We ran DFT (r2SCAN) on a suspended 1.09 nm diameter [111]-oriented nanowire of cubic PtAl (P213) (54 atoms/cell, cell formula Al27Pt27) (remark: this method missed its lab check on elements' work functions; partly reconstructed from the ideal cut) and found that its work function is 4.44 eV. When gas-phase Nb(NH2)3⁺ production via e⁻ + Nb(NH2)4 → Nb(NH2)3⁺ + NH2 + 2e⁻ is calculated with ωB97M-V//ωB97X-D3(BJ) (remark: not checked against measurements), the thermodynamic threshold (T = 0 K) is 9.76 eV. We ran HSE06 (partly with r2SCAN force constants) + T-matrix and Boltzmann transport on Sc on the In site (Sc_In) in bixbyite indium(III) oxide (1 × 10²⁰ cm⁻³ neutral defects on C2 indium sites) (remark: the same calculation in r2SCAN missed its lab check) and found that its lattice thermal conductivity reduction at 300 K is 2.8 % and its defect contribution to the thermal resistivity at 300 K is 2.3 m K/kW. When the reaction 1/2 O2(g) → O(surface) on bare buckled-dimer Ge(100), p(2×2) cell, following oxygen adsorption to 0.8 × 10¹⁴ cm⁻² (periodic surface cell, 1.28 nm² in area) is calculated with rev-vdW-DF2//r2SCAN+rVV10 (remark: r2SCAN+rVV10 missed its lab check on metals; a rebuilt layer, which a real surface needn't reach), the average ΔE of reaction over the coverage range from zero to the present coverage is -2.45 eV. When one Cr atom on free-standing graphene with a single C vacancy (where it lands) is calculated with r2SCAN+rVV10, the net Bader charge of Cr is 1.19 e, the Hirshfeld spin moment of Cr is 2.36 Bohr magnetons, the total magnetization is 2 Bohr magnetons and the shortest Cr–C interatomic distance is 1.85 Å. When edge dislocations with b = 1/2⟨111⟩ in cubic tungsten (Im-3m) (dislocation with b = 1/2⟨111⟩ lying along ⟨112⟩ in the (110) slip plane, periodic dipole model, 24 Å between cores) is calculated with DFT-PBEsol (remark: not checked against measurements), the dislocation core energy per unit length (core radius rc = b) is 0.730 eV/Å, the E/L (core + elastic) is 2.153 eV/Å, the coefficient of ln(R/rc) in the elastic energy per unit length is 0.818 eV/Å and the dislocation formation volume per unit length is 3.3 Å³/Å. We ran hybrid DFT (HSE06) on H_i near the a-SiO2/a-InGaZnO4 interface (within amorphous InGaZnO4, 0.9 Å off interface 1, attached to 1 O in charge state q = +1, to 2 Ga in charge state q = -1) (remark: one site in one model; this method missed its lab check) and found that its one third of the trace of the 1H hyperfine tensor A, atom with the most spin, charge state 0 is 1188.7 MHz. We ran optB88-vdW//rev-vdW-DF2 on H2 adsorbed on Ni/Si-terminated NiSi(111) (remark: the same calculation in rev-vdW-DF2 missed its lab check) and found that its surface binding energy of the adsorbate, Eb (negative if bound) is -0.08 eV. We ran rev-vdW-DF2 on the reaction 1/2 [RhCl(PF3)2]2(g) + 3/2 [Al(CH3)2Cl]2(g) + 2 H2(g) → RhAl(s) + 2 Al(CH3)Cl2(g) + 2 PF3(g) + 4 CH4(g) (remark: this method missed its lab check, putting depositions too far uphill) and found that its reaction energy from total electronic energies is -2.66 eV, its reaction Gibbs energy at 200 °C with all gaseous species at partial pressures of 1 bar is -5.32 eV, its reaction Gibbs energy at 300 °C with all gaseous species at partial pressures of 1 bar is -5.89 eV and its reaction Gibbs energy at 400 °C with all gaseous species at partial pressures of 1 bar is -6.43 eV. When the gas-phase ion-pair formation e⁻ + TaCl2(OMe) → TaCl(OMe)⁺ + Cl⁻ + e⁻ is calculated with ωB97M-V//ωB97X-D3(BJ) (remark: not checked against measurements; spin-contaminated), the thermodynamic threshold (T = 0 K) is 8.43 eV. We ran ωB97M-V//r2SCAN+rVV10 with a CCSD(T) cluster correction on the reaction N-BCl2* + N2H4 → N-BCl(NHNH2)* + HCl (co-reactant's ligand exchange; following N-H* + BCl3 → N-BCl2* + HCl; the grafted B is bonded to one NH of the surface) on β-Si3N4(0001) surface with 6.0 NH2/nm² and 6.0 NH/nm² (slab model with a 1.50 nm² lateral cell) (remark: not checked against measurements) and found that its adsorption energy before reaction, E(adsorbed) − E(separated) is -1.13 eV, its net reaction energy including product desorption, from separated reactants to separated products is -0.32 eV, its reaction energy from separated reactants to adsorbed products, before desorption is -0.57 eV and its desorption energy of the gaseous product is 0.26 eV. When C-adsorbed OsAl(110) surface in the CsCl structure, 1 C atom per cell (in-plane cell area 102 Å²) is calculated with PBEsol + Boltzmann transport (remark: the same calculation in r2SCAN missed its lab check on pure metals; the bare face reconstructs in this cell), the diffuse scattering fraction 1 - p (0 for specular scattering) is 0.671, the Δρ·d per surface, thick-film limit, averaged over current directions is 7.28 μΩ cm nm, the (ρ − ρ_bulk)·d per surface of a thick film, current parallel to [001] is 3.51 μΩ cm nm, the (ρ − ρ_bulk)·d per surface of a thick film, current parallel to [1-10] is 11.08 μΩ cm nm, the diffuse electron scattering cross section per defect is 9.5 Å² and the increase in ρt over the clean surface, normalized to 1 defect per nm² is 1.03 μΩ cm nm. When hexagonal Zr5Pt3 (P63/mcm) (geometry optimized at the r²SCAN level) is calculated with r2SCAN + Boltzmann transport with a constant mean free path (remark: this method missed its lab check; may not be converged; so anisotropic that a polycrystal's value can lie far from the mean), the apparent Hall density at T = 295 K based on the magnitude of the average RH is 1.83 ×10²² cm⁻³ and the carrier Hall mobility normalised to a mean free path of 1 nm at 295 K is 1.81 cm²/Vs. When SiH2Cl2 on CsCl-structured RuSi(110), mixed Ru/Si termination is calculated with optB88-vdW//rev-vdW-DF2 (remark: the same calculation in rev-vdW-DF2 missed its lab check; some starts fell apart, so it may be short-lived), the surface binding energy of the adsorbate, Eb (negative if bound) is -1.51 eV and the reaction energy to form it from the gases HCl, SiH4 and H2 is -3.16 eV. We ran HSE06 on r2SCAN+rVV10 geometries on a 5-layer stack of MoS2 in AbA BcB CaC AcA CbC stacking (site order: bottom to top, uppercase = anion) (remark: not checked against measurements) and found that its vacuum-aligned CBM at K (top-side vacuum reference) is -4.368 eV, its projected weight of the lowest-energy conduction band state on layer 1 from the bottom is 100 %, its projected weight of the lowest-energy conduction band state on layer 2 from the bottom is 0.00 %, its projected weight of the lowest-energy conduction band state on layer 3 from the bottom is 0.00 %, its projected weight of the lowest-energy conduction band state on layer 4 from the bottom is 0.00 % and its projected weight of the lowest-energy conduction band state on layer 5 from the bottom is 0.00 %. When a C atom (in C2H6Al; bonded to 3 H and Al; one of 2 alike) of the adsorbed product of the step N-H* + AlMe3 → N-AlMe2* + CH4 on NH2/H-terminated AlN(10-10) (one NH2 on each top-layer Al, one H on each top-layer N) (coverage = 1.08/nm2) is calculated with r2SCAN ΔSCF on r2SCAN+rVV10 geometries (remark: its lab check passed, but had no case like this; the product may have lower forms), the C 1s binding energy (referenced to the vacuum level of the adsorbate-free surface, calibrated to one measured line) is 287.75 eV. When a single I-for-Zr substitution 4.3 Å under the terminating Si plane of ZrSi2(021) (axes c < a < b, I relaxes off the site) is calculated with BEEF-vdW on rescaled rev-vdW-DF2 geometries (remark: the same calculation in rev-vdW-DF2 missed its lab check on pure metals; reference state: a host atom moved far off its site), the segregation energy E_seg with respect to the same type of site at a depth of 4.6 Å (negative if this site is favoured) is 0.71 eV. We ran ωB97X-D3(BJ) on gaseous Ag(OH)⁺ (doublet, cation of: hydroxosilver) and found that its ZPVE is 0.271 eV. When tetragonal TlCu2Te2 (I4/mmm) (geometry optimized at the r²SCAN level) is calculated with DFT (r2SCAN), the areal ballistic conductance for transport normal to the (001) plane is 0.123 ×10¹⁵ S/m², the areal ballistic conductance for transport normal to the (100) plane is 0.348 ×10¹⁵ S/m², the areal ballistic conductance for transport normal to the (110) plane is 0.364 ×10¹⁵ S/m², the areal ballistic conductance for transport normal to the (101) plane is 0.338 ×10¹⁵ S/m² and the areal ballistic conductance for transport normal to the (111) plane is 0.360 ×10¹⁵ S/m². We ran DFT (r2SCAN) on the 24 Ga atoms in a-InGaZnO4 (low density, 4.75 g/cc) (undefected host, quenched structure no. 7) (remark: not checked against measurements; a learned potential made the glass) and found that its mean initial-state Ga 1s BE shift of the 18 atoms with 4 O nearest neighbors (vs. the overall Ga mean) is -0.02 eV and its mean initial-state Ga 1s BE shift of the 6 atoms with 5 O nearest neighbors (vs. the overall Ga mean) is 0.06 eV. When a free-standing (110) slab, 4.01 nm thick, of cubic molybdenum (Im-3m) (d = 18 ML, current parallel to [1-1-1], T = 300 K) is calculated with DFT (r2SCAN) (remark: not checked against measurements), the width-normalised ballistic conductance for a chemical potential shift of -0.2 eV is 58.6 G₀/nm, the width-normalised ballistic conductance for a chemical potential shift of -0.1 eV is 60.9 G₀/nm, the width-normalised ballistic conductance for a chemical potential shift of +0.1 eV is 66.1 G₀/nm and the width-normalised ballistic conductance for a chemical potential shift of +0.2 eV is 70.7 G₀/nm. When the CH2CNC* fragmentation step giving CH2C* + CN* on an Ir(111) slab is calculated with RPBE//rev-vdW-DF2 (remark: not checked against measurements), the reaction energy with each species adsorbed separately is -0.57 eV. When interstitial Ta in B4C (Cm) (in the growth that favours it most, with chemical potentials relative to the elements of -2.03 eV for Ta) is calculated with r2SCAN with HSE06 band edges (remark: a lower state may be missing; not checked against measurements), the charge-state +2 formation energy (EF at the VB maximum) is 6.87 eV, the charge-state +1 formation energy (EF at the VB maximum) is 7.54 eV, the charge-state 0 formation energy (EF at the VB maximum) is 9.89 eV, the charge-state -1 formation energy (EF at the VB maximum) is 12.33 eV, the charge-state -3 formation energy (EF at the VB maximum) is 18.69 eV and the formation energy for EF in the middle of the band gap is 9.44 eV. We ran DFT (r2SCAN) on an O atom (bonded to 1 Ga and 3 Zn; 3.19 Å from the defect) at an O vacancy (charge 0; the missing O was bonded to 1 Ga and 2 Zn; nearest metals Zn at 1.5 Å, Ga at 1.6 Å, Zn at 1.8 Å, Zn at 3.4 Å and In at 3.6 Å) in amorphous InGaZnO_x (In/Ga/Zn molar ratio 1/1/4) (remark: not checked against measurements; a learned potential made the glass; with the core hole its sign may differ) and found that its initial-state O 1s core-level binding energy shift relative to the O average in the defect-free film is 0.23 eV and its initial-state oxygen 1s core-electron binding energy minus that of the same atom without the defect is -0.01 eV.